We ran DFT-r2SCAN on PbHgTe2 (R-3m) (at 1 GPa) and found that its electronic DOS in a window of about ±0.2 eV centered on the Fermi energy is 0.315 states/eV per atom and its average Fermi velocity is 6.409 10⁵ m/s.